antiphase boundary on (1 1 1) with displacement vector 1/2[1 -1 0] in L12 Al3Lu by GGA-PBEsol (remark: not checked against measurements) → antiphase boundary energy 0.616 J/m²